| crystal | space group | method | result |
|---|---|---|---|
| Gd3Rb2TlS6 | C2/m | GGA-PBEsol | mean Tl–neighbor distance (6 nearest neighbors) 3.240 Å; mean Rb–neighbor distance (6 nearest neighbors) 3.262 Å |
| Tl2InH3F6 | C2/m | GGA-PBEsol | mean Tl–neighbor distance (6 nearest neighbors) 2.788 Å; mean In–neighbor distance (6 nearest neighbors) 2.739 Å |
| Tl2Ti2O7 | C2/m | r²SCAN | mean Tl–neighbor distance (6 nearest neighbors) 2.261 Å |
| TlCl2Br | Cm | HSE06+D3 | mean Tl–neighbor distance (6 nearest neighbors) 2.652 Å |
| Tl4InBr3I2 | C2/m | r²SCAN | mean Tl–neighbor distance (6 nearest neighbors) 3.428 Å; mean In–neighbor distance (6 nearest neighbors) 3.448 Å |
| K2Tl3InBr6 | C2 | r²SCAN | mean Tl–neighbor distance (6 nearest neighbors) 3.344 Å; mean In–neighbor distance (6 nearest neighbors) 3.329 Å |